Compound  System  Functional  Remark  Result
reduced-density amorphous InGaZnO4 (ρ = 4.75 g cm⁻³)  O atom (bonded to 1 In and 2 Zn; 1.72 Å from the defect) at interstitial H (charge -1; as a hydroxyl; nearest metals Zn at 2.6 Å, In at 2.8 Å, In at 2.8 Å, Zn at 2.9 Å and Zn at 3.1 Å)  LAK on r2SCAN geometries  such values missed their lab check; a learned potential made the glass; it may ionize in a larger cell; metals trap two of the electrons, and in HSE06 such forms are almost never as stable as charge +1  ¹⁷O C_Q 2.98 MHz
amorphous In-Ga-Zn oxide (In:Ga:Zn = 4:2:3)  O atom (bonded to 3 In and 1 Ga; 3.40 Å from the defect) at an O vacancy holding one H (charge -1; as H on metal; the missing O was bonded to 1 In, 1 Ga and 2 Zn; nearest metals In at 1.4 Å, In at 2.1 Å, In at 2.1 Å, Zn at 3.0 Å and Ga at 3.4 Å)  LAK on r2SCAN geometries  such values missed their lab check; a learned potential made the glass; metals trap two of the electrons, and in HSE06 such forms are almost never as stable as charge +1; the sign means little, as η is near 1  ¹⁷O C_Q -1.38 MHz
non-crystalline In-Zn oxide of metal composition In:Zn = 1:2  O atom (bonded to 2 In and 2 Zn; 2.97 Å from the defect) at interstitial H (charge +1; as a hydroxyl; nearest metals Zn at 2.5 Å, Zn at 2.5 Å, In at 2.7 Å, In at 2.9 Å and Zn at 3.1 Å)  LAK on r2SCAN geometries  such values missed their lab check; a learned potential made the glass; includes a lasting rearrangement of the glass  ¹⁷O C_Q -1.96 MHz
a-InGaZnO (In:Ga:Zn = 1:3:6)  O atom (bonded to 1 In, 1 Ga and 2 Zn at 1.92 to 2.22 Å), defect-free quenched configuration #4  LAK on r2SCAN geometries  such values missed their lab check; a learned potential made the glass  ¹⁷O C_Q -2.29 MHz
a-InGaZnO (In:Ga:Zn = 1:2:1)  O atom (bonded to 2 In and 2 Ga; 2.57 Å from the defect) at an O vacancy (charge 0; the missing O was bonded to 3 In and 1 Ga; nearest metals In at 1.3 Å, Ga at 2.0 Å, In at 2.4 Å, In at 2.5 Å and Zn at 3.1 Å)  HSE06 on r2SCAN geometries  such values missed their lab check; a learned potential made the glass  ¹⁷O C_Q 2.06 MHz
amorphous In-Ga-Zn oxide (In:Ga:Zn = 1:1:2)  O atom (bonded to 1 In and 3 Zn; 3.42 Å from the defect) at an O vacancy holding one H (charge +1; as H on metal; the missing O was bonded to 1 In, 1 Ga and 2 Zn; nearest metals In at 2.0 Å, Zn at 2.3 Å, Zn at 2.4 Å, Ga at 2.7 Å and Zn at 3.5 Å)  HSE06 on r2SCAN geometries  such values missed their lab check; a learned potential made the glass; includes a lasting rearrangement of the glass  ¹⁷O C_Q -3.37 MHz
a-InGaZnO (In:Ga:Zn = 1:3:2)  O atom (neighbours Ga at 1.85 Å (which has 4 O), Ga at 1.99 Å (4 O), Zn at 1.99 Å (4 O), In at 2.37 Å (5 O); 2.45 Å from the defect) at an O vacancy (charge 0; the missing O was bonded to 2 In and 1 Ga; nearest metals In at 1.6 Å, Ga at 1.9 Å, In at 2.0 Å, Ga at 3.2 Å and Ga at 3.2 Å)  LAK on r2SCAN geometries  such values missed their lab check; a learned potential made the glass  ¹⁷O C_Q -2.59 MHz; EFG tensor asymmetry 0.77
amorphous In-Ga-Zn oxide (In:Ga:Zn = 5:1:3)  O atom (bonded to 3 In; 2.69 Å from the defect) at an O vacancy (charge 0; the missing O was bonded to 4 In; nearest metals In at 1.8 Å, In at 2.2 Å, In at 2.3 Å, In at 2.5 Å and In at 3.7 Å)  LAK on r2SCAN geometries  such values missed their lab check; a learned potential made the glass  ¹⁷O C_Q 4.81 MHz
amorphous Ga2O3  O atom (bonded to 3 Ga at 1.83 to 1.93 Å), defect-free, quenched sample 4  DFT-r2SCAN  such values missed their lab check; a learned potential made the glass  ¹⁷O C_Q 4.85 MHz; EFG tensor asymmetry 0.31
In2O3 in the amorphous state  O atom (bonded to 4 In; 3.05 Å from the defect) at an O vacancy holding two H (charge +2; as one H on metal and a hydroxyl; the missing O was bonded to 4 In; nearest metals In at 2.1 Å, In at 2.5 Å, In at 2.8 Å, In at 2.9 Å and In at 3.5 Å)  DFT-r2SCAN  such values missed their lab check; a learned potential made the glass  ¹⁷O C_Q 1.65 MHz; EFG tensor asymmetry 0.62
a-InGaZnO (In:Ga:Zn = 2:2:1)  O atom (bonded to 3 In; 2.36 Å from the defect) at interstitial H (charge -1; as a hydroxyl; nearest metals In at 2.6 Å, In at 2.6 Å, In at 2.8 Å, Zn at 3.1 Å and In at 3.2 Å)  DFT-r2SCAN  such values missed their lab check; a learned potential made the glass; metals trap two of the electrons, and in HSE06 such forms are almost never as stable as charge +1; includes a lasting rearrangement of the glass  ¹⁷O C_Q 4.67 MHz; EFG tensor asymmetry 0.23
a-InGaZnO (In:Ga:Zn = 2:1:1)  O atom (bonded to 2 In and 2 Zn; to 2 In and 1 Zn without the defect; 3.42 Å from the defect) at interstitial H (charge +1; as a hydroxyl; nearest metals Zn at 2.3 Å, Ga at 2.4 Å, Zn at 2.9 Å, Zn at 3.0 Å and In at 3.0 Å)  HSE06 on r2SCAN geometries  such values missed their lab check; a learned potential made the glass; the structure isn't a minimum in HSE06  ¹⁷O C_Q -1.61 MHz